| Compound | Symmetry | Case | Method | Remark | Highest zone-center phonon frequency [cm⁻¹] |
|---|---|---|---|---|---|
| trigonal NiSe2 | P-3m1 | +2.4% biaxial strain in the (0001) plane, other dimensions held | vdW-DF-cx | without LO-TO splitting | 237 |
| A15 V3Sn | Pm-3n | -1% uniaxial strain along [110] | PET-MAD-S 1.6 (machine-learned potential) | without LO-TO splitting | 265 |
| hexagonal MoVSe4 | P-6m2 | - | r²SCAN+rVV10 | without LO-TO splitting | 359 |
| orthorhombic SiH3I | Pmn21 | - | rVV10 | without LO-TO splitting | 2190 |